r2SCAN+rVV10 with PBEsol's Born charges and ε∞ predicts that BaTiO3 (perovskite) ((001) film at +2% biaxial strain, space group Amm2, pseudocubic axes a ≤ b, single domain at 0 K and fixed strain) (remark: this method missed its lab check; the cell is polar, so this may be a frozen ferroelectric's response) has a directionally averaged static relative permittivity εr of 63.7, a static relative permittivity along the film normal of 137, a static relative permittivity along the a axis of 27.1, a static εr along b of 27.1 and an εc(0) of 137.